Computed values

HSE06 on r2SCAN geometries gives an H atom (neighbours Ga at 1.60 Å (which has 3 O), In at 2.15 Å (5 O); nearest O at 2.61 and 2.71 Å) at an O vacancy holding one H (charge +1; as H on metal; the missing O was bonded to 1 In and 2 Ga; nearest metals Ga at 1.7 Å, In at 2.2 Å, Ga at 2.5 Å, Zn at 3.0 Å and Ga at 3.5 Å) in amorphous InGaZnO4 of low density (5.53 g/cm³) (remark: such values missed their lab check, which had only other elements; a learned potential made the glass) a quadrupole coupling C_Q of ²H of 0.071 MHz and a field-gradient asymmetry η of 0.21.